Within PBEsol, Al2PAs (R3m, No. 160) is found to have an a-axis lattice constant of 3.940 Å, a c-axis length of 19.31 Å, a density of 3.068 g/cm3, a mean NN distance of 2.391 Å and a min. internuclear distance of 2.369 Å. Within PBEsol, NbMoB4 (P6/mmm) is found to have an a-axis lattice constant of 3.075 Å and a c-axis length of 6.477 Å. GaAl3P3As (P1, No. 1) was studied in r2SCAN, where its a-axis lattice constant equals 3.895 Å, its unit-cell parameter b equals 6.750 Å, its c-axis length equals 7.500 Å, its density equals 3.139 g/cm3, its mean NN distance equals 2.379 Å and its mean interatomic distance between aluminum and its 4 nearest neighbouring atoms equals 2.390 Å. Within PBEsol, Te substituting for Sb in CoTiSb (R3m, No. 160) (-2% biaxial strain in the (111) plane (indexed on the ordered cell), 1 in 8) is found to have an a-axis lattice constant of 4.031 Å, a c-axis length of 10.27 Å, an avg. dopant–NN distance (4 neighbors) of 2.480 Å and a relative variation of the volume per atom of 0.065 %.